DFT results

Cu(110) (clean surface), bis(ethylcyclopentadienyl)ruthenium adsorbed, 1.08 nm² cell by r²SCAN+rVV10 (remark: crowded by its periodic images) → shortest distance from the molecule's C to the surface's Cu 2.32 Å, net Bader charge of the adsorbed molecule -0.02 e